Computed values

Crystal, Theory, Remark, Result
"H_ad–Hf_Mo complex, free-standing 2H-phase MoSe2 single layer", dielectric-dependent range-separated hybrid r2SCAN, a charge is only barely stable, most stable charge with Fermi level in mid gap -1 e; highest stable charge 1 e; lowest stable charge -1 e
an adatom of Cr on free-standing monolayer phosphorene, rev-vdW-DF2, -, most stable charge with Fermi level in mid gap 0.00 e
substitutional tantalum on the tungsten sublattice of an unsupported 2H-WS2 monolayer at 2% tensile biaxial strain, rev-vdW-DF2, -, most stable charge with Fermi level in mid gap -1 e